Calculated properties

At the DFT-HSE06 level, a •C≡Si3 center with H added close to the SiO$_2$/4H-SiC{0001} interface (4H-SiC(000$\bar{1}$) C-face/SiO$_2$, interface no. 2, 0.9 Å on the semiconductor side) (remark: one site in one model; a lower structure may be missing; this method missed its lab check) shows a binding energy (positive if bound) relative to interstitial H 7.0 Å into the 4H-SiC (Fermi level at the VBM of 4H-SiC) of 2.75 eV, a binding energy (positive if bound) relative to interstitial H 7.0 Å into the 4H-SiC (Fermi level at mid-gap of 4H-SiC) of 4.32 eV and a binding energy (positive if bound) relative to interstitial H 7.0 Å into the 4H-SiC (Fermi level at the CBM of 4H-SiC) of 1.94 eV.